Calculated properties

| Formula | Space group | System | Functional | Remark | Result |
|---|---|---|---|---|---|
| bare cubic TaN(100), distorted | - | surface Ta atom (bonded to H and 5 N; 0.7 Å below the adsorbate-free surface's top heavy atom; one of 2 alike) beside intact adsorbed B2H6, coverage 0.65 per nm² | PBEsol ΔSCF on r²SCAN+rVV10 geometries | its lab check passed, but had no case like this; the thin slab distorts; the surface is metastable, as it has a lower form; the slab is probably too thin, so it may be 0.4 eV off; its calibration, in a metal, may not carry over; at best metastable, as a reacted form is lower | Ta 4f7/2 binding energy (referenced to the Fermi level, calibrated to one measured line) 23.70 eV |
| α-quartz SiO₂(101̄0) carrying 7.6 nm⁻² of vicinal silanols | - | Zr atom (bonded to 4 Cl, and to O of the surface) of intact adsorbed ZrCl4, 0.76 nm⁻² coverage | HSE06 ΔSCF on r²SCAN+rVV10 geometries | its lab check passed, but had no case like this; its calibration, in a metal, may not carry over; less sure for a transition metal in a compound | binding energy Eb of the zirconium 3d5/2 level with respect to the vacuum level of the surface without adsorbates (calibrated to one measured line) 188.44 eV |
| monoclinic ZrO₂ | - | substitutional Nb on the Zr site complexed with substitutional C on the O site, charge -2, spin 1/2, on the O site with 4 Zr at a mean 2.21 Å, about C1 symmetry, nucleus: Zr with 6 O at 2.08 to 2.30 Å and 1 C at 2.15 Å, 3.3 Å from the atom with the most spin | hybrid DFT (HSE06) | hardly checked against measurements for such a metal; the isotropic part is numerically unsure by about 3 MHz; the isotropic part lacks core polarization | ⁹¹Zr isotropic hyperfine coupling constant 5.75 MHz |
| single gold atom on the (100) face of platinum | - | - | DFT-PBEsol | the same calculation in r2SCAN+rVV10 missed its lab check on barriers | activation energy for adatom hopping along the easiest direction 0.727 eV; activation barrier for atomic exchange between the adatom and the surface layer 0.736 eV |
| Al3 Nb1 | I4/mmm | D0₂₂ structure, uniaxial strain normal to (110), lateral dimensions fixed | DFT (r2SCAN) | - | σ_true (tension, ε = 18%) 27.6 GPa; σ_true (tension, ε = 21%) 28.3 GPa; σ_true (tension, ε = 24%) 28.3 GPa; σ_true (tension, ε = 27%) 27.7 GPa |
| loss of H⁺ and H₂O from [Ca(C₅H₇O₂)(H₂O)₅]⁺ to give [Ca(C₅H₇O₂)(OH)(H₂O)₃] in water | - | ligand, in any protonation state: acetylacetonate | PBE0-D3(BJ)/SMD//B3LYP-D4 with 12 explicit outer waters | the same calculation in ωB97M-V/SMD missed its lab check; the method's mean absolute error on like measurements is 2.2 log units | acid dissociation exponent at 25 °C 10.7 |
| a-In-Zn-O (cation ratio In:Zn = 1:2) | - | H atom (neighbours Zn at 1.74 Å (which has 3 O), In at 1.95 Å (4 O); nearest O at 2.56 and 2.77 Å) at an O vacancy holding one H (charge +1; as H on metal; the missing O was bonded to 2 In and 2 Zn; nearest metals Zn at 1.9 Å, In at 2.1 Å, In at 2.2 Å, Zn at 2.7 Å and Zn at 3.4 Å) | HSE06 on r²SCAN geometries | such values missed their lab check, which had only other elements; a learned potential made the glass; includes a lasting rearrangement of the glass | C_Q (e²qQ/h) of ²H 0.046 MHz; quadrupolar asymmetry parameter ηQ 0.55 |
| AlI₃* → AlI₂* + I* on θ-CuAl₂(101) (Al/Cu-terminated) | - | - | RPBE//rev-vdW-DF2 | - | Ea from the adsorbed reactant 0.04 eV; transition-state energy relative to the gas-phase reactant -0.87 eV |
| alpha-Al₂O₃ | R3̄c | Cu interstitial complexed with substitutional Zn on the Al site, charge +1, spin 1/2, about C1 symmetry, nucleus: Cu with 6 O at 1.95 to 2.09 Å, 1 Zn at 2.18 Å and 1 Al at 2.28 Å, part of the defect and with the most spin | r²SCAN on HSE06 geometries | transition-metal guests' couplings missed their lab check; much of the isotropic part may be the PAW potential's error; the orbital term is left out, and may be large | ⁶³Cu isotropic hyperfine constant -253 MHz |
| C1 V1 | Fm3̄m | F interstitial, lowest-energy site, F kicks out C and occupies its site, F coordinated by 6 V and 4 C, host C displaced off-lattice | DFT (r2SCAN) | run without spin, though r2SCAN would give the crystal moments; rough, from a coarse k-mesh | trace of the relaxation volume tensor 11.5 Å³ |
| Ir1 O2 | P4₂/mnm | vacancy-assisted Au migration, replacing iridium, with an iridium-site vacancy as its partner | optB86b-vdW on r²SCAN geometries | not checked against measurements; a structure wasn't relaxed in its final electronic state; activation energies built on it missed their lab check | Em in the (001) plane 4.26 eV; upper bound on the barrier to 3D long-range migration, Em 4.51 eV; highest transition-state energy among the impurity hops, referenced to the ground-state impurity–vacancy complex 3.45 eV |
| N_O point defect close to the interface of amorphous SiO₂ on amorphous InGaZnO₄ | - | 1.3 Å into the amorphous InGaZnO4 from interface 1, at a site bonded to 1 Ga + 2 In, Fermi level at the VBM of amorphous InGaZnO4, against N2 molecules and O2 molecules | HISS | one site in one model; includes a wider rearrangement of the stack; an unsure charge correction; not checked against measurements | E_f (q = +4) -5.07 eV |
| ligand redistribution MoH(O)₂Br(g) + AlH₃(g) → MoH₂(O)₂(g) + AlH₂Br(g) | - | - | transition-state theory with Eckart tunneling on PBE0-D3(BJ)//ωB97X-D3(BJ) | not checked against measurements; in ωB97M-V at 300 °C it's limited by collisions, so only an upper bound; overstated, as the saddle lies below the reactants; the pair may be trapped as a complex | base-10 logarithm of the limiting high-pressure rate constant k∞ in cm³ molecule⁻¹ s⁻¹ at 100 °C -9.4; base-10 logarithm of the limiting high-pressure rate constant k∞ in cm³ molecule⁻¹ s⁻¹ at 200 °C -9.4; base-10 logarithm of the limiting high-pressure rate constant k∞ in cm³ molecule⁻¹ s⁻¹ at 300 °C -9.4; base-10 logarithm of the limiting high-pressure rate constant k∞ in cm³ molecule⁻¹ s⁻¹ at 400 °C -9.3 |
| LaF₃(0001) | - | ligand transfer F* + BBr3 → Br* + BFBr2, which hands Br to a top La atom (originally bonded to 9 F), periodic surface cell, 1.33 nm² in area | RPBE//r²SCAN+rVV10 | r2SCAN+rVV10 missed its lab check on barriers; a lower path may exist | intrinsic activation energy (relative to the adsorbed reactant) 0.32 eV; TS energy relative to separated reactants 0.24 eV; activation energy of the reverse reaction, measured from the adsorbed products 0.92 eV |
| short-circuited Mo(110)/Hf₀.₅Zr₀.₅O₂(001)/Mo(110) capacitor with a polar Pca2_1 film | - | 8 cation planes thick, ordered alloy, bcc Mo strained to fit the film, abrupt single-domain model, polarization counted from cubic fluorite, with Mg in place of all the outermost cations and 1 O removed for each outermost cation at its top interface, at the top electrode | LDA on r²SCAN+rVV10 geometries | the same calculation in r2SCAN+rVV10 missed its lab check; includes any change in the interface's bonding | change in electron Schottky barrier height on polarization reversal (P away from minus toward the electrode) 0.17 eV |
| Ru(cyclo[CH2CHCHCHCHCH]) adsorbed on Ru(10-15) precovered with 11.8 O per nm² | - | 1.35 nm² cell | optB88-vdW//rev-vdW-DF2 | the same calculation in rev-vdW-DF2 missed its lab check on clean surfaces; the layer rearranges into a higher form than its reference, and a lower one may exist; an adsorbate's ring lies on the surface, and has nearly left its metal; the search may have missed a lower arrangement of the layer; it binds differently on the clean surface | adsorption energy relative to that on the clean surface (positive = destabilized) 1.43 eV |
| a-In–Ga–Zn–O with cation ratio In:Ga:Zn = 2:1:3 | - | Zn atom (bonded to 5 O; 3.90 Å from the defect) at an O vacancy holding two H (charge 0; as two H on metals; the missing O was bonded to 3 In and 1 Zn; nearest metals In at 2.0 Å, Zn at 2.3 Å, In at 2.5 Å, In at 2.5 Å and Zn at 2.6 Å) | DFT (r2SCAN) | not checked against measurements; a learned potential made the glass; with the core hole its sign may differ | initial-state Zn 1s core-level binding energy shift relative to the Zn average in the defect-free film -0.71 eV; Zn 1s binding energy shift without final-state effects, relative to the same atom in the absence of the defect -0.14 eV |
| Sn interstitial in a-Si₂N₂O | - | defect charge 0, ensemble average over cells | DFT (r2SCAN) | a learned potential made the glass; the guest binds to a flaw of the glass in some cells | N↑ − N↓ in the initial state of migration 0.0 Bohr magnetons; nearest-neighbour distance of Sn in the initial state of migration 2.18 Å; elastic strain energy of the glass network at the start of migration 4.15 eV |
| adsorbate-free Mo(110) | - | Si atom (bonded to 3 O and C) of intact adsorbed (3-aminopropyl)triethoxysilane, 0.65 nm⁻² coverage | r²SCAN ΔSCF on r²SCAN+rVV10 geometries | its lab check passed, but had no case like this | Si 2p3/2 binding energy (referenced to the Fermi level, calibrated to one measured line) 102.65 eV |
| a shorted capacitor of polar (Pca21) Hf0.5Zr0.5O2 (111) between Ru(0001) electrodes | - | 6 cation planes thick, ordered alloy, hcp Ru strained to fit the film, abrupt single-domain model, polarization counted from cubic fluorite, with Mo in place of all the outermost cations and 1 O added for each outermost cation at its top interface, polarized away from the top interface | PBEsol on r²SCAN+rVV10 geometries | not checked against measurements | shift in the top-electrode electron injection barrier, referenced to the stoichiometric interface 0.62 eV |
| 4H-SiC | P6₃mc | C self-interstitial complexed with substitutional Mg on the Si site, 4H polytype, charge -1, spin 1/2, on the quasi-cubic site of Si, about Cs symmetry, nucleus: C with 3 Si at 1.82 Å and 1 Mg at 2.05 Å, 2.95 Å from the atom with the most spin, mean of 2 alike | PBEsol on HSE06 geometries | - | ¹³C Fermi contact term a 7.74 MHz; b(¹³C) (where A∥ = a + 2b) 1.47 MHz; spin-up minus spin-down electron count in the atom's Voronoi cell 0.013 electrons |
| gas-phase dissociative electron attachment e⁻ + PMe2(NiPr2) → PMe(NiPr2)⁻ + CH3 | - | - | PBE0-D3(BJ)//ωB97X-D3(BJ) | not checked against measurements | thermochemical threshold at 0 K 2.39 eV |
| polar orthorhombic HfO₂ | Pca2₁ | substitutional Sc on the Hf site complexed with substitutional N on the O site, energetically preferred configuration in each charge state | hybrid DFT (HSE06) | not checked against measurements | (+2/+3) triple donor level above the valence band 1.51 eV; shift per unit pressure of the (+3/+2) defect level measured from the valence band edge, ET − EV -23 meV/GPa; pressure coefficient of EC − ε(+3/+2) 32 meV/GPa |
| interstitial O in amorphous In-Ga-Zn oxide (In:Ga:Zn = 1:3:6) | - | at a site where it rests at charge 0 as a peroxide ion, with O bonded to Zn at 1.96 Å, Zn at 1.98 Å, and O bonded to Zn at 2.01 Å, Zn at 2.07 Å | HISS | a learned potential made the glass; not checked against measurements, and a related check on crystals missed; a single hole may be bound too weakly; one site in one model; includes a lasting rearrangement of the glass | (-1/0) acceptor level below the conduction band 1.08 eV |